1. monoclinic (P21/c) Hf0.75Zr0.25O2 with Mg on 6.25% of the cation sites and compensating vacancies on 3.12% of the O sites, stress-free, one quasi-random Hf23Zr7Mg2O62 cell: DFT (PBEsol) average clamped static dielectric constant 17.9, lowest principal clamped static permittivity ε^S 15.5, intermediate principal low-frequency dielectric constant at constant strain, ionic plus electronic 18.6, largest eigenvalue of the static dielectric tensor at fixed strain 19.7
2. 6.25 cat% Al-doped polar orthorhombic ZrO2 (Pca21) with charge-compensating vacancies on 1.56% of the oxygen sites and dopants sequentially filling neighboring cation layers perpendicular to the c axis, no applied stress or strain, modeled with a Zr30Al2O63 cell: DFT (PBEsol) average clamped static dielectric constant 26.4, static dielectric constant along the long a axis at fixed strain 22.1, ε22^S (static) 28.4, ε33^S (static, polar axis c) 28.7
3. monoclinic (P21/c) Hf0.5Zr0.5O2 with Al on 3.12% of cation sites and H on 1.56% of anion sites, fully relaxed Zr16Hf15AlO63H supercell, one special quasi-random structure: r2SCAN+rVV10 average clamped static dielectric constant 18.1, lowest principal clamped static permittivity ε^S 14.9, intermediate principal low-frequency dielectric constant at constant strain, ionic plus electronic 19.0, largest eigenvalue of the static dielectric tensor at fixed strain 20.4
4. Mg/Nb co-substituted ZrO2 (monoclinic, P21/c) with cation fractions of 6.25% and 12.5%, respectively, fully relaxed Zr26Nb4Mg2O64 supercell, one special quasi-random structure: DFT (PBEsol) average clamped static dielectric constant 21.9, lowest principal clamped static permittivity ε^S 17.9, intermediate principal low-frequency dielectric constant at constant strain, ionic plus electronic 22.7, largest eigenvalue of the static dielectric tensor at fixed strain 25.1
5. (Zn, Nb) co-doped BaZrO3 perovskite (1 Zn and 2 Nb on Zr sites per 8 f.u.), lowest-energy arrangement among those sampled, no residual stress, space group P4/m, pseudocubic axes a ≤ b ≤ c, single domain, 0 K, constant-strain conditions: r2SCAN+rVV10 with PBEsol's Born charges and ε∞ (remark: this method missed its lab check; its symmetry isn't settled) mean static dielectric constant ε0 70.7, static relative permittivity along the a axis 64.2, static εr along b 74.0, static εr along c 74.0
6. Y/P co-substituted HfO2 (monoclinic, P21/c) with cation fractions of 6.25% and 6.25%, respectively, fully relaxed Hf28Y2P2O64 supercell, one special quasi-random structure: DFT (PBEsol) average clamped static dielectric constant 17.9, lowest principal clamped static permittivity ε^S 15.1, intermediate principal low-frequency dielectric constant at constant strain, ionic plus electronic 17.4, largest eigenvalue of the static dielectric tensor at fixed strain 21.1
7. Ruddlesden-Popper Ba4Ti3O10, (001) film at -2% biaxial strain, space group I4/mmm, the ideal Ruddlesden-Popper cell's axes a ≤ b, single domain at 0 K and fixed strain: DFT (LDA) (remark: the same calculation in r2SCAN+rVV10 missed its lab check; functionals disagree on whether it's polar; the soft mode is very sensitive to the pseudopotentials) mean static dielectric constant ε0 103, out-of-plane static κ 53.5, static relative permittivity along the a axis 128, static εr along b 128, static εr along c 53.5
8. La,Y-codoped polar orthorhombic (Pca2_1) Hf0.5Zr0.5O2 with La on 6.25% and Y on 6.25% of the cation sites and compensating vacancies on 3.12% of the O sites, fully relaxed Hf14Zr14La2Y2O62 supercell, one special quasi-random structure: hybrid DFT (HSE06) average clamped static dielectric constant 24.3, static dielectric constant along the long a axis at fixed strain 20.9, ε22^S (static) 24.9, ε33^S (static, polar axis c) 27.0
9. tetragonal Hf0.5Zr0.5O2:Se (P42/nmc), 6.25% anion-site substitution, fully relaxed Hf16Zr16O60Se4 supercell, one special quasi-random structure: DFT (LDA) (remark: the same calculation in r2SCAN+rVV10 missed its lab check; the tetragonal cell is distorted, and is tetragonal only on average; linear only in small fields) average clamped static dielectric constant 44.4, lowest principal clamped static permittivity ε^S 21.8, intermediate principal low-frequency dielectric constant at constant strain, ionic plus electronic 49.4, largest eigenvalue of the static dielectric tensor at fixed strain 62.1
10. monoclinic (P21/c) ZrO2 with Y on 3.12% of the cation sites, Gd on 3.12% of the cation sites and compensating vacancies on 1.56% of the O sites, stress-free, one quasi-random Zr30YGdO63 cell: DFT (r2SCAN) average clamped static dielectric constant 19.8, lowest principal clamped static permittivity ε^S 16.8, intermediate principal low-frequency dielectric constant at constant strain, ionic plus electronic 20.4, largest eigenvalue of the static dielectric tensor at fixed strain 22.1
11. Y/Mo co-substituted anatase TiO2 with 2 Y and 1 Mo on the Ti sublattice per 16 f.u., lowest-energy arrangement identified, zero stress, space group P1, ideal anatase setting with a ≤ b, monodomain, clamped (constant-strain) response at 0 K: DFT (PBEsol) (remark: the same calculation in r2SCAN+rVV10 missed its lab check; the cell is polar, so this may be a frozen ferroelectric's response) mean static dielectric constant ε0 40.5, static relative permittivity along the a axis 47.2, static εr along b 50.2, static εr along c 23.9
12. RP Ca4Ti3O10, (001) film at +2% biaxial strain, space group Pc, the ideal Ruddlesden-Popper cell's axes a ≤ b, single domain at 0 K and fixed strain: r2SCAN+rVV10 with PBEsol's Born charges and ε∞ (remark: this method missed its lab check; the Ruddlesden-Popper cell can't hold tilts that may lower it; the cell is polar, so this may be a frozen ferroelectric's response) mean static dielectric constant ε0 63.7, out-of-plane static κ 29.3, static relative permittivity along the a axis 80.8, static εr along b 80.8, static εr along c 29.3
13. polar orthorhombic (Pca21) Hf0.25Zr0.75O2 with Mg on 6.25% of the cation sites and compensating vacancies on 3.12% of the O sites, stress-free, one quasi-random Zr23Hf7Mg2O62 cell: hybrid DFT (HSE06) average clamped static dielectric constant 23.7, static dielectric constant along the long a axis at fixed strain 20.0, ε22^S (static) 24.5, ε33^S (static, polar axis c) 26.8
14. (111)-stacked superlattice of perovskite-structured BaTiO3 and BaZrO3, 3 and 1 cation planes in turn, stress-free, space group Cm, pseudocubic axes a ≤ b ≤ c, single domain at 0 K and fixed strain: DFT (LDA) (remark: the same calculation in r2SCAN+rVV10 missed its lab check; functionals give different space groups; the cell is polar, so this may be a frozen ferroelectric's response) mean static dielectric constant ε0 273, zero-frequency relative permittivity along the layer normal 175, static relative permittivity along the a axis 348, static εr along b 348, static εr along c 124
15. perovskite SrZrO3 with 6 Sn for Zr in 8 formula units, one quasi-random cell, stress-free, space group P21/m, pseudocubic axes a ≤ b ≤ c, single domain at 0 K and fixed strain: DFT (LDA) (remark: the same calculation in r2SCAN+rVV10 missed its lab check) mean static dielectric constant ε0 18.4, static relative permittivity along the a axis 19.8, static εr along b 17.9, static εr along c 17.6
16. Sr/W co-substituted ZrO2 (monoclinic, P21/c) with cation fractions of 6.25% and 6.25%, respectively, fully relaxed Zr28Sr2W2O64 supercell, one special quasi-random structure: DFT (LDA) average clamped static dielectric constant 21.0, lowest principal clamped static permittivity ε^S 17.0, intermediate principal low-frequency dielectric constant at constant strain, ionic plus electronic 22.1, largest eigenvalue of the static dielectric tensor at fixed strain 23.8